DFT results

PET-OMAD-S (machine-learned potential) predicts that monoclinic Pt3WSi4 (Pm) has a mean atomic volume of 14.8 A^3/atom.
MEAM (force field) gives MnFeCoNi5 (Pmm2) (+1% biaxial strain in the (001) plane) a mean atomic volume of 11.4 A^3/atom.
DFT (PBE) predicts that tetragonal Ga12NiEr2 (P4/nbm) has a mean atomic volume of 18.4 A^3/atom.
SevenNet-0 (machine-learned potential) gives monoclinic Li2CS3 (C2/m) a mean atomic volume of 18.6 A^3/atom.